Fe6CoGa in P4/mmm was studied in r²SCAN, where its magnetic anisotropy field calculated with the r2SCAN functional equals 0.3 T, its hardness parameter κ calculated with r2SCAN equals 0.26, its r2SCAN upper bound on the energy product equals 446 kJ/m³ and its r²SCAN-calculated μ_0M_s equals 2.18 T.

Within vdW-DF3-opt2, RaPtO3 in P63mc is found to have a total magnetic moment per atom of 0.00 μ_B/atom.